First-principles data

Calculations on an O atom (bonded to 1 In, 1 Ga and 1 Zn at 1.82 to 2.24 Å) in amorphous phase of InGaZnO4 (270 K/ps quench) (defect-free, melt-quenched sample 7) with r²SCAN (remark: such values missed their lab check; a learned potential made the glass) yield a quadrupole coupling C_Q of ¹⁷O of 5.64 MHz and a field-gradient asymmetry η of 0.23.